{"formula": "Al/Ru-terminated RuAl(110) with adsorbed Ru(CO)4", "xc": "rev-vdW-DF2", "remark": "a bond is so stretched that an adsorbate may be little more than its pieces; a ligand is bound by another atom than usual", "smallest bond length between Ru of the adsorbate and Al of the surface [angstrom]": 2.54, "shortest Ru_ads–Ru_surf distance [angstrom]": 2.72, "smallest bond length between C of the adsorbate and Ru of the surface [angstrom]": 1.86, "smallest bond length between C of the adsorbate and Al of the surface [angstrom]": 2.26, "smallest bond length between O of the adsorbate and Ru of the surface [angstrom]": 2.25, "longest Ru-C bond length in the adsorbate [angstrom]": 2.02}